HSEsol gives a (100)-oriented O4SiSn surface in C2 (5.0 Å film) (remark: doubtful: the k-points may have missed a band edge, or a crossing of bands) an ionisation energy of 7.55 eV. DFT (PBEsol) predicts that a (11-20)-oriented caesium dichloroiodide surface in R-3m (12.0 Å film) has an ionisation energy of 5.72 eV. DFT (LDA) gives N(C) in C2GeSi3 in I-4m2 (1 in 10) a D(E) averaged from about 0.4 eV below to about 0.4 eV above E_F of 0.211 states/eV per atom. DFT (PBEsol) gives a (010)-oriented N2NbTa surface in Pmm2 (13.2 Å film) a D(E) averaged from about 0.2 eV below to about 0.2 eV above E_F of 0.352 states/eV per atom.